Q: What does r2SCAN+rVV10 give for CeSiI in P-3m1?
A: The exfoliation energy per unit area is 15.1 meV/Å^2, the exfoliation energy E_exf is 38 meV atom⁻¹, the monolayer density of states at the Fermi level is 1.74 per eV per atom, the Φ_monolayer is 4.40 eV and the net magnetisation M of the isolated layer is 1.04 μB per formula unit.

Q: What does r2SCAN+rVV10 with HSE06 band edges give for Va_Br in C19H13BrO3S in P-1?
A: The no-phonon line energy for hole trapping by the defect in charge state -1 is 2.91 eV, the relaxation energy for hole capture in charge state -1 is 0.60 eV, the average vibrational quantum for hole capture by a center of charge -1 is 111 meV, the classical barrier for nonradiative hole capture in charge state -1 is 2.22 eV, the emission maximum assuming radiative hole capture by a center of charge -1 is 2.31 eV and the FWHM at 300 K of the luminescence from hole capture by a centre of charge -1 is 0.62 eV.

Task: estimate the r2SCAN result for the (210) surface of Ti4C3N in Pm-3m (ending in Ti2CN over Ti2C2).
Answer: vacuum work function 3.41 eV

Q: What does r2SCAN give for the (101) surface of ordered ZnSn0.5Si0.5P2 in I-4 (terminated by a half-occupied layer of Zn over P)?
A: The vacuum work function is 4.93 eV.

Task: estimate the HSE06 result for the (10-12) surface of magnesium beryllium nitride (MgBe2N2) in P-3m1 (terminated by N over Be, from the bulk band edges).
Answer: E_vac − E_CBM 0.13 eV

Q: What does r2SCAN give for the (111) surface of mawsonite (Cu6Fe2SnS8) (terminated by Cu2FeSnS4 over Cu4FeS4, from the bulk band edges)?
A: The E_vac − E_CBM is 5.22 eV.

Q: What does r2SCAN with HSE06 band edges give for S on P's site in Ca3Si8P14 in P21/c (site 4e at 0.41 0.1 0.29, in the growth that favours it most) (remark: further charges may be stable)?
A: The E_form (E_F at midgap) is 1.79 eV.

Q: What does r2SCAN+rVV10 with HSE06 band edges give for Va_Hg in mercury cadmium sulfide (HgCd2S3) in Cc (remark: further charges may be stable)?
A: The number of singly occupied orbitals in the +2 charge state is 0.00, the number of singly occupied orbitals in the 0 charge state is 0.00, the number of singly occupied orbitals in the -1 charge state is 1 and the number of singly occupied orbitals in the -2 charge state is 0.00.

Task: estimate the r2SCAN+rVV10 with HSE06 band edges result for Va_Se in skippenite (Bi2TeSe2) (in the growth limit that most favours this defect).
Answer: E_form (E_F at midgap) 0.68 eV

Q: What does r2SCAN+rVV10 with HSE06 band edges give for interstitial Br in α-TiNBr in Pmmn (in equilibrium with the phases into which the crystal would decompose)?
A: The E_form (E_F at midgap) is 2.49 eV.

Task: estimate the r2SCAN+rVV10 with HSE06 band edges result for Va_In in silver zinc indium telluride (AgZn2InTe4) in I-42m (remark: further charges may be stable).
Answer: number of singly occupied orbitals in the +1 charge state 0.00, number of singly occupied orbitals in the 0 charge state 1, number of singly occupied orbitals in the -1 charge state 2, number of singly occupied orbitals in the -2 charge state 1 and number of singly occupied orbitals in the -3 charge state 0.00

Task: estimate the r2SCAN with HSE06 band edges result for Va_F in barium zirconium fluoride (BaZr2F10) in C2/c (8f (0.15, 0.21, 0.07)).
Answer: no-phonon line energy for hole trapping by the defect in charge state 0 7.29 eV, relaxation energy for hole capture in charge state 0 2.52 eV, average vibrational quantum for hole capture by a center of charge 0 41 meV, classical barrier for nonradiative hole capture in charge state 0 2.26 eV, emission maximum assuming radiative hole capture by a center of charge 0 4.77 eV and FWHM at 300 K of the luminescence from hole capture by a centre of charge 0 0.93 eV